First-principles data

With r2SCAN, we obtain for HoRu3C (Pm-3m) a density ρ of 11.36 g/cm^3, a formation energy with respect to competing phases of -15 meV/atom and an electronic density of states at the Fermi level N(E_F) of 0.43 per eV per atom.
With r2SCAN, we obtain for Nd4Ti3O12 (R-3) a density ρ of 6.69 g/cm^3 and a formation energy with respect to competing phases of 15 meV/atom.
Calculations on NaLuO2 (I41/amd) with r2SCAN yield a density ρ of 7.52 g/cm^3, a formation energy with respect to competing phases of 15 meV/atom and a cohesive energy of 5.82 eV/atom.
Calculations on Sc2TeO6 (scandium tellurate) (P321) with r2SCAN yield a density ρ of 4.90 g/cm^3, a formation energy with respect to competing phases of -79 meV/atom and a cohesive energy of 5.73 eV/atom.